Simulation summary

Formula	Symmetry	System	Functional	Result
2H-VSe2	P63/mmc	-	BEEF-vdW	enthalpy of formation -0.68 eV/atom
hexagonal V3WS8	No. 187	same cell size and shape as WMo3S8	HSE06+D3(BJ)	frequency of the lowest Γ-point optical mode (negative values denote imaginary frequencies) 23.13 1/cm